Within LAK, rhombohedral KNaSnPbBr$_{6}$ (space group R3, no. 146) (remark: doubtful: it includes the strain energy of another functional's geometry) is found to have an enthalpy of mixing ΔH$_{mix}$ from the R3 end members KNaPb$_{2}$Br$_{6}$ and KNaSn$_{2}$Br$_{6}$ of 7.339 meV/atom.